Computed values

rutile-type ZrO2 (space group P42/mnm), -1.5% biaxial strain in the (001) plane by PBEsol => ε$_⊥$ (normal to the (001) plane) 1.034 %
CoSbO$_3$ (space group P4mm, #99), (001) plane strained biaxially by -0.8% by rev-vdW-DF2 => ε$_⊥$ (normal to the (001) plane) 0.675 %
C16 Al$_2$Cu, (001) plane strained biaxially by +1% by PBEsol => ε$_⊥$ (normal to the (001) plane) -0.722 %
ScSbGe$_2$Te$_2$ (space group P4mm, #99), (001) plane strained biaxially by -1% by PBEsol => ε$_⊥$ (normal to the (001) plane) 0.979 %
HfSiS (space group P4/nmm, #129), (001) plane strained biaxially by +1% by PBEsol => ε$_⊥$ (normal to the (001) plane) -0.554 %
PdAuAg$_6$ (space group P4/mmm, #123), (001) plane strained biaxially by -0.8% by r2SCAN => ε$_⊥$ (normal to the (001) plane) 1.186 %
W$_2$Mo$_2$GeSi$_7$ (space group P4mm, #99), (001) plane strained biaxially by +1.2% by r2SCAN => ε$_⊥$ (normal to the (001) plane) -0.400 %
Ba$_3$ZrTi$_2$O$_9$ (space group P4/mmm, #123), (001) plane strained biaxially by +1% by PBEsol => ε$_⊥$ (normal to the (001) plane) -0.589 %
HoCoCd$_2$Ga$_3$ (space group P$\bar{4}$m2, #115), (001) plane strained biaxially by -3% by PBE => ε$_⊥$ (normal to the (001) plane) 3.188 %
praseodymium oxychloride (space group P4/nmm, #129), (001) plane strained biaxially by -1.5% by LDA => ε$_⊥$ (normal to the (001) plane) 1.660 %
LiInO2 (space group I41/amd), +3.6% biaxial strain in the (001) plane by PBEsol => ε$_⊥$ (normal to the (001) plane) -4.562 %
Zr$_2$GeSiS$_2$ (space group P$\bar{4}$m2, #115), (001) plane strained biaxially by +1.6% by PBEsol => ε$_⊥$ (normal to the (001) plane) -0.841 %
Sc$_2$InN$_3$ (space group I4/mmm, #139), (001) plane strained biaxially by -1.5% by PBE => ε$_⊥$ (normal to the (001) plane) 1.208 %
NdPd2Si2 (space group I4/mmm), +0.8% biaxial strain in the (001) plane by PBEsol => ε$_⊥$ (normal to the (001) plane) -0.834 %
body-centered tetragonal zinc oxide, (001) plane strained biaxially by -0.5% by PBE => ε$_⊥$ (normal to the (001) plane) 0.497 %
zirconium monosulfide (space group P4/nmm, #129), (001) plane strained biaxially by -1.5% by LDA => ε$_⊥$ (normal to the (001) plane) 1.011 %